A neutral V vacancy in TaVN in P3m1 (27-atom cell, from the pure elements) was studied in DFT (PBEsol), where its E_form equals 2.95 eV. Au_{Cu}[0] (next to 1 Au, 1 Cu and 6 Sn) in AuCu3Sn2Bi2 in P3m1 (32-atom cell, chemical potentials of the pure elements) was studied in DFT (PBEsol), where its E_form equals -0.27 eV. A neutral Se vacancy (site 5 of 6) in MgPb3Sn2Se6 in P3m1 (36-atom cell, from the pure elements) was studied in DFT (PBEsol), where its E_form equals 2.10 eV. Pd_{i}[0] in Y2Rh3PdIn2 in P3m1 (32-atom cell, chemical potentials of the pure elements) was studied in r2SCAN-L (remark: doubtful: it includes the strain energy of another functional's geometry), where its E_form equals -0.58 eV. Within r2SCAN+SOC, V_{Pt}[0] in Mg3Y3IrPt2 in P31m (27-atom cell, chemical potentials of the pure elements) (remark: doubtful: it includes the strain energy of another functional's geometry) is found to have an E_form of 3.02 eV. Within PET-OMAD-S (machine-learned potential), V_{Ti}[0] (site 2 of 2) in Ti4C2AsP in P-6m2 (32-atom cell, chemical potentials of the pure elements) is found to have an E_form of 5.16 eV. Within MACE-MPA-0 (machine-learned potential), V_{Co}[0] (site 4 of 4) in Mn4Co8GaSi3 in R-3m (48-atom cell, chemical potentials of the pure elements) is found to have an E_form of 0.99 eV. Within optB88-vdW, a neutral Ga vacancy in MnRh3Ga2 in P-3m1 (36-atom cell, from the pure elements) (remark: doubtful: it includes the strain energy of another functional's geometry) is found to have an E_form of 2.49 eV. Within r2SCAN meta-GGA, a neutral Ru-on-Bi antisite in Zr6RuBi2 in P31m (27-atom cell, from the pure elements) is found to have an E_form of 1.39 eV. Within N12, a neutral Si vacancy (site 1 of 3) in Y2Ni3AlSi4 in P-4m2 (30-atom cell, from the pure elements) (remark: doubtful: it includes the strain energy of another functional's geometry) is found to have an E_form of 2.93 eV. A neutral W vacancy (next to 6 Mo and 2 W) in Nb2W5Mo5 in C2/m (36-atom cell, from the pure elements) was studied in DFT (PBEsol), where its E_form equals 4.11 eV. Within HSE06 hybrid DFT, Si_{C}[0] (site 3 of 3) in Mo4C3Si in Pmm2 (32-atom cell, chemical potentials of the pure elements) (remark: doubtful: it includes the strain energy of another functional's geometry) is found to have an E_form of 0.13 eV. Ni_{i}[0] in Hf6NiSe2 in P31m (27-atom cell, chemical potentials of the pure elements) was studied in r2SCAN+rVV10 (remark: doubtful: it includes the strain energy of another functional's geometry), where its E_form equals 1.27 eV. V_{Cu}[0] in CuNiIrS4 in Imma (28-atom cell, chemical potentials of the pure elements) was studied in r2SCAN meta-GGA (remark: doubtful: it includes the strain energy of another functional's geometry), where its E_form equals 1.24 eV. V_{Cs}[0] (next to 1 Br, 3 Cl and 2 H) in Cs4HCl2Br in P2/m (32-atom cell, chemical potentials of the pure elements) was studied in r2SCAN meta-GGA, where its E_form equals 3.43 eV. A neutral Sr vacancy (site 5 of 5) in Sr14CaMg in P4/mmm (32-atom cell, from the pure elements) was studied in r2SCAN meta-GGA, where its E_form equals 1.03 eV. Within DFT (PBEsol), V_{Mo}[0] (site 1 of 6) in ZrTaMo14 in Cmmm (32-atom cell, chemical potentials of the pure elements) is found to have an E_form of 3.80 eV. Within PET-OMat-S (machine-learned potential), V_{Pt}[0] (next to 4 Nb and 8 Pt) in NbPt5Pd2 in I4/mmm (32-atom cell, chemical potentials of the pure elements) is found to have an E_form of 1.43 eV. A neutral Br vacancy (4-fold site) in Na2CdBr4 in Cmmm (28-atom cell, from the pure elements) was studied in HSE06 hybrid DFT (remark: doubtful: it includes the strain energy of another functional's geometry), where its E_form equals 3.58 eV. Within HSE06 hybrid DFT, Se_{Hg}[0] (site 3 of 3) in CdHg6SeTe6 in Imm2 (28-atom cell, chemical potentials of the pure elements) (remark: doubtful: it includes the strain energy of another functional's geometry) is found to have an E_form of 1.69 eV. Y_{i}[0] in YScSe2 in P4/mmm (32-atom cell, chemical potentials of the pure elements) was studied in r2SCAN meta-GGA (remark: doubtful: a label or description may not fit the structure that was computed), where its E_form equals 3.06 eV. V_{Mg}[0] in MgRh2Si in P4/mmm (32-atom cell, chemical potentials of the pure elements) was studied in HSE06 hybrid DFT (remark: doubtful: it includes the strain energy of another functional's geometry), where its E_form equals 1.91 eV. A neutral S vacancy (site 5 of 5) in CdZn5S5Te in P3m1 (36-atom cell, from the pure elements) was studied in WC (remark: doubtful: it includes the strain energy of another functional's geometry), where its E_form equals 4.56 eV. Within DFT (PBEsol), V_{Zn}[0] in Sc5Pd4Zn in P4/mmm (40-atom cell, chemical potentials of the pure elements) is found to have an E_form of 1.44 eV.